First-principles data

When a freestanding sheet of Co2AsTe2 (2L, parallel orientation, Te eclipsing Te) is calculated with HSE06+D3(BJ) (remark: doubtful), the WF is 5.02 eV.
When a freestanding sheet of InSb2Se (double layer, interlayer rotation 180°, Sb at the Se top site) is calculated with r2SCAN+D4 (remark: doubtful), the WF is 5.33 eV.
When a freestanding sheet of Mn2SSe2 (two monolayers in the same orientation, selenium above sulfur) is calculated with HSE06, the WF is 5.86 eV.
We ran r2SCAN+D3(BJ) on a sheet of TaSe2 and found that its WF is 4.73 eV.